When substitutional P on the Si site complexed with substitutional F on the O site in α-quartz silica (charge +1, spin 1/2, about C1 symmetry, nucleus: P with 3 O at 1.53 to 1.55 Å, part of the defect and with the most spin) is calculated with DD-PBE0 on HSE06 geometries (remark: this charge is never the stable one; the isotropic part lacks core polarization), the isotropic ³¹P hyperfine coupling a is 2978 MHz and the axial ³¹P hyperfine coupling b (A∥ = a + 2b) is 196 MHz.
We ran PBEsol on HSE06 geometries on substitutional P on the N site in beta-silicon nitride (charge -1, spin 1/2, on the N site with 3 Si at a mean 1.74 Å, about C1 symmetry, nucleus: P with 3 Si at 2.08 to 2.18 Å, part of the defect, 2.18 Å from the atom with the most spin) (remark: this charge is never the stable one; the isotropic part lacks core polarization; in a test radical the isotropic part was over 25% off the all-electron value) and found that its isotropic ³¹P hyperfine coupling a is 18.8 MHz and its axial ³¹P hyperfine coupling b (A∥ = a + 2b) is 2.33 MHz.
When a phosphorus–gallium divacancy in gallium phosphide (charge -1, spin 1/2, about Cs symmetry, nucleus: P with 4 Ga at 2.33 to 2.38 Å, 2.33 Å from the atom with the most spin, mean of 2 alike) is calculated with r2SCAN on HSE06 geometries (remark: this charge is never the stable one; the isotropic part lacks core polarization), the isotropic ³¹P hyperfine coupling a is 31.4 MHz and the axial ³¹P hyperfine coupling b (A∥ = a + 2b) is 9.75 MHz.
When a C monovacancy complexed with substitutional P on the Si site in 4H-silicon carbide (P63mc) (4H polytype, charge 0, spin 1/2, on the quasi-cubic site of C and the quasi-cubic site of Si, about Cs symmetry, nucleus: P with 3 C at 1.85 to 1.86 Å, part of the defect, 3.13 Å from the atom with the most spin) is calculated with DD-PBE0 on HSE06 geometries (remark: the isotropic part lacks core polarization), the isotropic ³¹P hyperfine coupling a is -21.0 MHz and the axial ³¹P hyperfine coupling b (A∥ = a + 2b) is -4.09 MHz.